Computed values

r2SCAN molecular dynamics run on initially bare Mo(110), then modified (added F: 3.6 per nm²), recoil ejection of Mo from the surface, kick along the outward normal to the Mo atom, which has 10 Mo-Mo and 1 Mo-F bonds to the surface and lies 1.43 Å below the highest atom, 0.84 nm² cell at 0 K, one trajectory after a recoil of 8.331 eV finished: kinetic energy of Mo along the surface normal at t = 137.81 fs = 1.01 eV, kinetic energy of Mo along the surface normal at t = 177.04 fs = 0.63 eV, kinetic energy of Mo along the surface normal at t = 229.35 fs = 0.42 eV